Simulation summary

| formula | space group | case | theory | remark | result |
|---|---|---|---|---|---|
| TiTaRuCo | P4mm | +1% biaxial strain in the (110) plane | DFT (PBE) | - | density of states within about 0.2 eV of the Fermi energy 0.689 states/eV per atom; electron spin polarization in an energy window around E$_F$ 30.05 %; maximum site-projected spin moment 1.313 Bohr magnetons; strain energy E$_s$ 2.749 meV per atom; avg. in-plane stress (+ = tension) 3.125 GPa |
| Co2Ni2GeSi3 | Pm | -1.5% biaxial strain in the (001) plane | vdW-DF | - | density of states within about 0.2 eV of the Fermi energy 0.408 states/eV per atom; strain energy E$_s$ 4.869 meV per atom; avg. in-plane stress (+ = tension) -4.086 GPa |
| monoclinic Si$_5$C$_3$ | Pm, no. 6 | - | vdW-DF2 | - | density of states within about 0.2 eV of the Fermi energy 0.242 states/eV per atom |
| rhombohedral InBi$_3$Te$_3$ | R3m, no. 160 | +1% (0001) biaxial strain | optB88-vdW | doubtful: the average over energy may be far from the value at the Fermi level itself, and can even change the other way | density of states within about 0.2 eV of the Fermi energy 0.389 states/eV per atom |